Simulation summary

With rVV10, we obtain for SnSeS [P2/m] (remark: without LO-TO splitting) a highest-frequency Γ mode without LO–TO splitting of 281 cm^-1.

Calculations on BaSrPdMg [R3m] with optB86b-vdW yield an electronic density of states near the Fermi level (within about 0.2 eV) of 0.751 states/eV per atom.